Calculated properties

formula  space group  system  functional  remark  result
CO2* → CO* + O* on Mo(110)  -  -  rev-vdW-DF2  -  carbon-oxygen distance in the activated complex (bond being broken) 1.66 Å; absolute value of the transition-state imaginary frequency, frozen slab 379 1/cm; net charge on the adsorbate at the saddle point (Bader partitioning) -1.43 e; ZPVE correction to the forward barrier height -0.05 eV
zinc-blende AlP  F-43m  interstitial Fe  r²SCAN  a lower state may be missing  number of unpaired electrons in the +2 charge state 4; number of unpaired electrons in the +1 charge state 3; number of unpaired electrons in the 0 charge state 2; Fe site-projected magnetic moment inside the PAW augmentation sphere, defect charge +2 3.07 Bohr magnetons; Fe site-projected magnetic moment inside the PAW augmentation sphere, defect charge +1 2.65 Bohr magnetons; Fe site-projected magnetic moment inside the PAW augmentation sphere, defect charge 0 1.99 Bohr magnetons
β-Si3N4  P63/m  Ti on Si's site next to interstitial H, charge -2, spin 1/2, about Cs symmetry, nucleus: Si with 4 N at 1.63 to 1.76 Å, 3.02 Å from the atom with the most spin, mean of 2 alike  PBEsol on HSE06 geometries  -  Voronoi spin population of the atom 0.013 electrons
gas-phase dissociative ionization e⁻ + Mo(MeCp)(CO)(NO) → Mo(CO)(NO)⁺ + MeCp + 2 e⁻  -  -  ωB97M-V//ωB97X-D3(BJ)  not checked against measurements; the double hybrid and the other functionals disagree; spin-contaminated  0 K thermochemical limit for the reaction 11.45 eV